DFT results

At the DFT-r2SCAN level, Sr3B2N4 (space group #221) shows a valence-band separation E_v1 − E_v2 of 0.00 eV.
According to r2SCAN+U, CuMn2V3(PO4)6 (space group #1) has an energy above the hull (EAH) of 31 meV atom⁻¹ and a mass per unit volume of 3.42 g/cm³.
According to r2SCAN shifted to the HSE06 gap, Rb2SrNp2O7 (space group #139) has a calculated E_onset − E_g of 0.69 eV, a direct absorption onset at α = 10 μm⁻¹ of 3.74 eV, a direct absorption coefficient at 589 nm of 0.00 per μm and an ideal solar cell efficiency η (thickness L = 0.5 μm, direct absorption) of 2.3 %.
According to r2SCAN+rVV10, La4AsTe2S (space group #10) has a density of states at the Fermi energy including spin-orbit interaction of 0.44 per eV per atom.
According to DFT-HSE06, MgSn2Te3 (space group #70) has a calculated electronic band gap of 0.70 eV.
According to r2SCAN+rVV10, C10H10AgBF4N4S (space group P21212) has a formation energy per atom of -0.51 eV per atom.
According to r2SCAN+rVV10, Au2Bi3 (space group #194) has a C11 of 91.0 GPa, a C12 of 80.8 GPa, a C13 of 70.2 GPa, a C33 of 101 GPa and a C44 of 12.7 GPa.
According to DFT-r2SCAN, LiAg2CuCl4 (space group #31) has a lithium electric field gradient (V_zz) of 0.012 ×10²¹ V/m², an EFG asymmetry parameter η at the Li site of 0.00, a Li NQCC (absolute value) of 0.012 MHz, a position of the highest-frequency peak in the lithium NQR spectrum of 0.006 MHz, a silver electric field gradient (V_zz) of -3.05 ×10²¹ V/m² and an EFG asymmetry parameter η at the Ag site of 0.62.